Task: estimate the PBEsol (partly with r²SCAN force constants) + T-matrix and Boltzmann transport result for O on As's site in cubic BAs [F-43m] (charge -1, 2 unpaired electrons, O relaxed off the site, no free-carrier scattering, 1e20 defects/cm³) (remark: the same calculation in r2SCAN missed its lab check on dopants that give free carriers; leaves out scattering by the defect's spin or reorientation; from a small supercell, whose images affect the defect strongly).
Answer: lattice thermal conductivity at 300 K with a boundary scattering length of 20 nm 16.0 W m-1 K-1, lattice thermal conductivity at 300 K with a boundary scattering length of 100 nm 35.5 W m-1 K-1 and lattice thermal conductivity at 300 K with a boundary scattering length of 1000 nm 60.2 W m-1 K-1

Q: What does LAK on r²SCAN geometries give for an O atom (bonded to 3 In and 1 Ga; to 2 In and 1 Ga without the defect; 3.55 Å from the defect) at an O vacancy holding one H (charge -1; as H on metal; the missing O was bonded to 2 In and 2 Zn; nearest metals Zn at 1.9 Å, In at 2.0 Å, In at 2.5 Å, Zn at 2.8 Å and In at 3.5 Å) in amorphous InGaZnO4 quenched at 270 K/ps (remark: such values missed their lab check; a learned potential made the glass; metals trap two of the electrons, and in HSE06 such forms are almost never as stable as charge +1; includes a lasting rearrangement of the glass; the sign means little, as η is near 1)?
A: The ¹⁷O C_Q is -3.32 MHz.

Q: What does r²SCAN+rVV10 with spin–orbit coupling give for C adsorbed on free-standing monolayer 1T-SnS2 (remark: the same atoms are lower as another defect; such values missed their lab check)?
A: The double donor level (+2/+1) above E_v is 0.24 eV, the double donor level (+2/+1) below E_c is 1.72 eV, the ε(+2/+1) vs. vacuum is -6.87 eV, the donor level (+1/0) above E_v is 1.07 eV, the donor level (+1/0) below E_c is 0.88 eV and the ε(+1/0) vs. vacuum is -6.04 eV.

Task: estimate the RPBE result for S at the asymmetric 70° grain boundary (10 -6 -4 1)/(8 -6 -2 -9) in hcp Ru (lowest arrangement found, 3.97 solute atoms per nm²) (remark: not checked against measurements; the solute changed the boundary's structure; a lower structure may exist).
Answer: mean E_seg per solute from the lowest-energy site in bulk Ru, negative if bound -2.97 eV

Q: What does r²SCAN+rVV10 on rescaled r²SCAN geometries give for O_i in cubic W [Im-3m] (under 1 bar each of H2O and H2, if no compound forms) (remark: the same calculation in r2SCAN missed its lab check on heats of solution)?
A: The common logarithm of the equilibrium O-to-host atom ratio in solid solution at 100 °C is -43.9, the common logarithm of the equilibrium O-to-host atom ratio in solid solution at 400 °C is -25.1 and the common logarithm of the equilibrium O-to-host atom ratio in solid solution at 800 °C is -16.2.

Task: estimate the LDA on r²SCAN+rVV10 geometries result for a free-standing (01-12)-cut membrane of corundum-structured Ga2O3 (R-3c) comprising 8 cationic layers (indexed on a 5.0 × 5.0 × 13.4 Å cell, with 1 H2O taken up on each face per 27 Å² cell) (remark: not checked against measurements).
Answer: energy relative to the bulk β (C2/m) phase and free H2O at 0 K 113.4 meV per cation and energy of the crystal that it was cut from relative to the bulk β (C2/m) phase -6.1 meV per cation

Q: What does LAK on r²SCAN geometries give for an O atom (bonded to 2 In and 1 Ga; to 2 In and 2 Ga without the defect; 2.55 Å from the defect) at an O vacancy (charge 0; the missing O was bonded to 2 In and 1 Ga; nearest metals Ga at 1.5 Å, In at 1.7 Å, In at 2.7 Å, Ga at 3.1 Å and Ga at 3.2 Å) in amorphous InGaO_x (In/Ga = 1/1) (remark: such values missed their lab check; a learned potential made the glass)?
A: The ¹⁷O C_Q is 3.90 MHz.

Q: What does HSE06 (partly with r²SCAN force constants) + T-matrix and Boltzmann transport give for Sc on C's site in 4H-SiC [P63mc] (4H polytype, hexagonal (h) C site, charge +1, Sc relaxed off the site, like an interstitial beside a vacancy, no free-carrier scattering, 1e20 defects/cm³) (remark: the same calculation in r2SCAN missed its lab check on dopants that give free carriers; from a small supercell, whose images affect the defect strongly)?
A: The mean rate of pure mass-difference scattering of phonons by defects at 2 THz is 0.10 ns⁻¹, the mean rate of pure mass-difference scattering of phonons by defects at 3 THz is 0.59 ns⁻¹, the mean rate of pure mass-difference scattering of phonons by defects at 4 THz is 2.3 ns⁻¹, the mean rate of pure mass-difference scattering of phonons by defects at 6 THz is 22 ns⁻¹, the mean rate of pure mass-difference scattering of phonons by defects at 8 THz is 92 ns⁻¹ and the mean rate of pure mass-difference scattering of phonons by defects at 12 THz is 35 ns⁻¹.

Task: estimate the HSE06 on r²SCAN geometries result for an O atom (bonded to 1 In, 1 Ga and 1 Zn; 2.98 Å from the defect) at an O vacancy holding one H (charge -1; as H on metal; the missing O was bonded to 2 In and 2 Zn; nearest metals Zn at 1.5 Å, In at 2.1 Å, In at 2.2 Å, Zn at 2.4 Å and In at 3.4 Å) in amorphous In-Ga-Zn oxide (In:Ga:Zn = 2:1:1) (remark: such values missed their lab check; a learned potential made the glass; it may ionize in a larger cell; metals trap two of the electrons, and in HSE06 such forms are almost never as stable as charge +1).
Answer: ¹⁷O C_Q 5.64 MHz

Task: estimate the PBE0-D3(BJ)//ωB97X-D3(BJ) result for the gas-phase ion-pair dissociation e⁻ + AlHI2 → AlHI⁺ + I⁻ + e⁻ (remark: not checked against measurements).
Answer: thermodynamic threshold energy at 0 K 7.68 eV

Q: What does HSE06 ΔSCF give for an O atom (bonded to 1 Si at 1.64 Å and 2 Hf at 2.12 to 2.31 Å; 2.6 Å from the defect's centre; 0.2 Å into the amorphous SiO2 from the interface) at interstitial H (charge -1; 0.5 Å into the amorphous SiO2 from the interface) in a stack of amorphous HfO2/amorphous SiO2 heterostructure (remark: atoms' shifts narrowly missed their lab check; one small model of the interface; includes a wider rearrangement of the stack; includes this model's interface dipole)?
A: The core-level shift (CLS) of O 1s from its mean binding energy inside the pristine (defect-free) amorphous HfO2 is 0.70 eV.

Q: What does RPBE ΔSCF on r²SCAN+rVV10 geometries give for a surface Ir atom (bonded to 9 Ir, and to C and Ru of the adsorbate; level with the adsorbate-free surface's top heavy atom) beside reacted Ru(EtCp)2 (split into C14H17Ru (on Ir) and H (on Ir)) on pristine Ir(111) (coverage 0.98 per nm²) (remark: its lab check passed, but had no case like this; other products may be lower)?
A: The E_B(Ir 4f7/2) (E_F = 0, calibrated to one experimental line) is 60.64 eV and the Ir 4f7/2 BE shift from the substrate signal is -0.17 eV.

Q: What does RPBE on rescaled rev-vdW-DF2 geometries give for H in place of one Ir atom 4.4 Å below the Al/Ir-terminated IrAl(110) surface (H sits at the side of the vacancy, whose formation is included) (remark: the same calculation in rev-vdW-DF2 missed its lab check on pure metals)?
A: The substitution energy (H taken from gaseous ½ H2, Ir returned to solid Ir) is 1.93 eV.

Q: What does PBEsol give for charge-compensated Mo-doped monoclinic ZrO2 (P21/c) with Mo on 6.25% of the metal sites and metal vacancies on 3.12% of the metal sites (stress-free, one quasi-random Zr29Mo2O64 cell) (remark: not checked against measurements)?
A: The theoretical band gap (counting any defect levels) is 1.94 eV.

Task: estimate the PBE0-D3(BJ)//ωB97X-D3(BJ) result for the gas-phase ion-pair formation e⁻ + MoCp2(OMe) → MoCp(OMe)⁺ + Cp⁻ + e⁻ (remark: not checked against measurements).
Answer: thermodynamic threshold energy at 0 K 7.25 eV

Q: What does RPBE ΔSCF on r²SCAN+rVV10 geometries give for a C atom (bonded to H and 2 N; C-N 1.33 to 1.35 Å) of intact adsorbed 1,2,4-triazole on pristine Cu(111) (coverage 1.14 per nm²) (remark: not checked against measurements)?
A: The core-level C 1s binding-energy shift (relative to C bonded to H and 2 N in gaseous triazole, 1.32 and 1.36 Å from its heavy neighbours, after adding the adsorbate-free surface's work function) is -1.37 eV.

Q: What does B2GP-PLYP-D3(BJ)//ωB97X-D3(BJ) give for gaseous BHF (name: fluorohydridoboron)?
A: The adiabatic IP is 7.93 eV.

Q: What does r²SCAN+rVV10 give for missing O atom near the interface of amorphous HfO2 with amorphous In3GaZn2O8 (1.2 Å into the amorphous In3GaZn2O8 from interface 1, total charge 0, reaction: the O vacancy + H2 → 2 H on its cations) (remark: one path at one site in one model; not checked against measurements)?
A: The forward reaction barrier is 1.19 eV, the E_a,rev is 1.55 eV and the energy of reaction (final minus initial state) is -0.36 eV.

Task: estimate the harmonic transition-state theory on optB88-vdW//rev-vdW-DF2 result for the reaction TiI4* + Al* → TiI3* + AlI* on Al-terminated γ-TiAl(110) (remark: the same calculation in rev-vdW-DF2 missed its lab check on barriers; an adsorbed state has a lower form, perhaps behind a barrier; DFT didn't follow the whole path).
Answer: log10 of the site-normalized forward rate constant in s⁻¹ at unit coverages, 200 °C 10.7, log10 of the site-normalized forward rate constant in s⁻¹ at unit coverages, 300 °C 11.0 and log10 of the site-normalized forward rate constant in s⁻¹ at unit coverages, 400 °C 11.1

Task: estimate the HSE06 result for H_i in cubic Sc2O3 (remark: a lower state may be missing).
Answer: maximum stable charge state 1 e and lowest stable charge state -1 e

Task: estimate the r²SCAN-D4//ωB97X-D3(BJ) result for gas-phase NCO⁺ formation via e⁻ + SiCl(NCO) → SiCl + NCO⁺ + 2e⁻ (remark: not checked against measurements).
Answer: thermodynamic threshold energy at 0 K 16.35 eV

Task: estimate the LAK ΔSCF on r²SCAN geometries result for an In atom (with a share of the trapped electrons; neighbours O at 2.14, 2.17, 2.23 and 2.61 Å; nearest metal Zn at 2.66 Å; 2.4 Å from the defect) at interstitial H (charge -1; as a hydroxyl; nearest metals Ga at 2.3 Å, In at 2.4 Å, Ga at 2.6 Å, Zn at 2.6 Å and In at 2.6 Å) in a-InGaZnO (In:Ga:Zn = 1:2:1) (remark: not checked against measurements; a learned potential made the glass; metals trap two of the electrons, and in HSE06 such forms are almost never as stable as charge +1; includes a lasting rearrangement of the glass; without the cell's charged background, about 0.2 eV higher per unit of positive charge).
Answer: In 3d BE shift vs. mean In BE of the defect-free film -0.43 eV

Q: What does RPBE give for W substituting for Cu at the (101)[010] symmetric tilt grain boundary in θ-CuAl2 (1.08 solute atoms per nm²) (remark: not checked against measurements; a lower structure of the clean boundary exists)?
A: The segregation energy relative to the equivalent site in bulk CuAl2 (negative if bound), most stable site is -0.11 eV.

Q: What does r²SCAN+rVV10 give for a C atom (bonded to H, 2 C and N; one of 2 alike) of intact adsorbed SiH3(NiPr2) on clean α-Al2O3(0001) (coverage 0.73 per nm²) (remark: at best metastable, as a reacted form is lower)?
A: The internuclear distance of the carbon-hydrogen bond is 1.09 Å, the shortest C–C bond length is 1.52 Å, the upper end of the C–C bond-length range is 1.53 Å, the internuclear distance of the carbon-nitrogen bond is 1.54 Å and the height above the topmost non-hydrogen atom of the adsorbate-free surface is 2.7 Å.

Q: What does HSE06 give for a nearest-neighbor Si_Hf–O_i pair in monoclinic HfO2 (charge -1, spin 1/2, about C1 symmetry, nucleus: Hf with 7 O at 2.04 to 2.27 Å, 2.14 Å from the atom with the most spin) (remark: this charge is never the stable one)?
A: The atomic spin population (Voronoi partitioning) is -0.007 electrons, the p-projected spin magnetization within the atom's PAW sphere is -0.001 electrons and the d-orbital spin population in the atom's PAW sphere is -0.006 electrons.

Task: estimate the HSE06 on r²SCAN geometries result for an extra Li atom in hydrogenated amorphous silicon carbonitride (SiCN:H) with 39% H (charge +1, mean over cells) (remark: not checked against measurements; the glass is a bond-switching model).
Answer: migration barrier over 10 Å from the lowest-energy site 1.14 eV

Task: estimate the HSE06 + Boltzmann transport with a constant mean free path result for tetragonal La3In4Ge [I4/mcm] (r2SCAN structure) (remark: not checked against measurements).
Answer: three-axis average of the transverse orbital MR at a field-mean free path product of 100 T nm 6.3 %, three-axis average of the transverse orbital MR at a field-mean free path product of 1000 T nm 110 %, orbital LMR at B × MFP = 100 T nm (mean of three axes) 3.6 % and orbital LMR at B × MFP = 1000 T nm (mean of three axes) 38 %

Task: estimate the rev-vdW-DF2 result for AlF3 adsorbed on Al/Rh-terminated RhAl(110).
Answer: ΔZPE of adsorption 0.02 eV, net atoms-in-molecules (AIM) charge of the adsorbate -0.39 e, adsorption-induced work function shift Δφ for a surface area of 1.01 nm² per adsorbate 0.68 eV and highest-frequency harmonic mode of the adsorbate 833 cm^-1

Q: What does transition-state theory on HSE06-D3(BJ)//r²SCAN+rVV10 give for (3-aminopropyl)triethoxysilane adsorbed on methylated amorphous SiO2 as a model for SiOCH, with 2.8 Si–CH3 nm⁻² and 1.4 OH nm⁻² (1.45 nm² cell, gas at 10 Pa) (remark: not checked against measurements; one patch of a glass that a learned potential made; the slab may have a lower form)?
A: The log₁₀ of the equilibrium fractional surface coverage of the undissociated molecule at 250 °C, reactions excluded is -3.0.

Q: What does CCSD(T)//ωB97X-D3(BJ) give for the gas-phase dissociative ionization e⁻ + ZrCl3(SMe) → ZrCl3⁺ + SMe + 2 e⁻ (remark: not checked against measurements)?
A: The thermodynamic threshold energy at 0 K is 11.49 eV.

Q: What does LAK on r²SCAN geometries give for an O atom (bonded to 1 In and 2 Ga; 3.61 Å from the defect) at an O vacancy holding two H (charge +2; as one H on metal and a hydroxyl; the missing O was bonded to 3 Ga; nearest metals Ga at 1.8 Å, Ga at 2.4 Å, Ga at 2.8 Å, Ga at 2.9 Å and Ga at 3.1 Å) in a-InGaZnO (In:Ga:Zn = 1:4:1) (remark: such values missed their lab check; a learned potential made the glass)?
A: The ¹⁷O C_Q is 3.93 MHz.

Task: estimate the PBEsol result for t-phase (P42/nmc) HfO2 with Y and Gd dopants on 6.25% and 6.25% of the cation sites and compensating vacancies on 3.12% of the O sublattice (stress-free, one quasi-random Hf28Y2Gd2O62 cell) (remark: not checked against measurements; the tetragonal cell is distorted, and is tetragonal only on average; 4f levels left out).
Answer: theoretical band gap (counting any defect levels) 4.33 eV